Calculated properties

Compound & System & Method & Remark & Result \\
\hline
cubic NiAl (111) deposited on rhombohedral RbSmO$_{2}$ (0001) & - & r2SCAN+rVV10 & - & d$_{min}$ (film–substrate) 3.31 Å; interfacial dipole energy 2.74 eV \\
interface of Ga$_{0.375}$In$_{0.625}$As with Al$_{0.5625}$Ga$_{0.4375}$As$_{0.5625}$Sb$_{0.4375}$ on a (001) InP substrate & - & HSE06 with spin–orbit coupling & - & conduction band lineup (second layer measured from the first layer) 0.987 eV; valence band lineup (first layer measured from the second layer) -0.065 eV; computed band gap E$_{g}$ of the first layer 0.536 eV; computed band gap E$_{g}$ of the second layer 1.457 eV \\
CdF$_{2}$ (110) (fluorite type)–Pt$_{3}$Sn (111) interface & - & r2SCAN+rVV10 & - & equilibrium interface separation d$_{eq}$ 2.44 Å \\
MoSi2 on InAlP2(110) & - & DFT-r2SCAN & - & interfacial energy per unit area (γ$_{int}$) 1.87 J/m² \\
In(101) on MgTiO3(0001) (ilmenite structure) & - & r2SCAN+rVV10 & - & equilibrium interface separation d$_{eq}$ 2.50 Å \\
B-terminated ScB$_{2}$ (11−21) (aluminium diboride type)–K (110) interface & - & r2SCAN+rVV10 & - & work of separation 1.28 J/m²; W$_{ad}$ (capped at 2γ_metal) 0.26 J/m²; Young–Dupré contact angle 0 °; equilibrium interface separation d$_{eq}$ 1.94 Å \\
a-HfSiO$_{4}$ with a crystalline NbZrC$_{2}$ metal gate, interfacial oxygen 4.5 nm⁻² & - & DFT-r2SCAN & a learned potential made the glass; this method failed its lab check & effective metal work function 4.000 eV \\
cubic Ir (111) deposited on tetragonal MoSi$_{2}$ (001) & - & r2SCAN+rVV10 & - & work of separation 4.84 J/m²; d$_{min}$ (film–substrate) 2.34 Å; work function difference (film minus the substrate) 1.04 eV \\
Ti$_{3}$Pt contact to ZnSe (110) & - & DFT-r2SCAN & - & interfacial energy per unit area (γ$_{int}$) 0.09 J/m² \\
Ta in Ag at 500 K & - & DFT-r2SCAN & - & intergranular segregation free energy -0.134 eV; minimum segregation energy -0.176 eV; solute relaxation volume 0.152 Å3 \\
Al_Si substitutional impurity at the NiSi$_{2}$(111)∥Si(111) interface, type-A orientation & at a coverage of 1.95 × 10¹⁴ atoms cm⁻² & DFT-HSE06 & an idealized interface; the same calculation in r2SCAN failed its lab check & relative energy when substituting for Si in the bulk-like region of Si (main interface site = 0) 1.75 eV; substitutional impurity energy in the third atomic plane of silicon, referenced to the principal interface site 1.63 eV; energy difference (Si site in the 3rd atomic plane of NiSi$_{2}$ minus main interface site) 0.00 eV; dopant energy on the Si sublattice deep inside NiSi$_{2}$, relative to the primary interface site -0.48 eV \\
P63/mmc LiO(0001) on P63mc BeO(0001)A & - & r2SCAN+rVV10 & - & work of separation 1.58 J/m²; d$_{min}$ (film–substrate) 1.80 Å; interfacial dipole energy -1.45 eV \\
fcc Au (111)/rhombohedral RbIO$_{3}$ (11-20) stack & - & r2SCAN+rVV10 with HSE06 band edges & this method failed a lab check: a barrier's change between two metals on one substrate & barrier height Φ$_{Bn}$ 1.26 eV; barrier height Φ$_{Bp}$ 2.33 eV \\
cubic SiGe (110) with a cubic Ge (110) overlayer, lattice match 2 & - & DFT-HSE06 & this method missed its lab check & valence band lineup (film measured from the substrate) 0.33 eV; conduction band lineup (film measured from the substrate) 0.02 eV \\
Nb$_{5}$Si$_{3}$ contact to Si (111), with B segregation & - & r2SCAN with HSE06 band edges & this method failed its lab check & barrier height Φ$_{Bn}$ 0.32 eV; barrier height Φ$_{Bp}$ 0.80 eV \\
P-4m2 CdZnTe2(100) [zincblende (110)] on F-43m CdSe(110) & - & r2SCAN+rVV10 & - & work of separation 0.90 J/m²; closest approach of atoms across the junction 2.62 Å; dipole at the interface -0.16 eV \\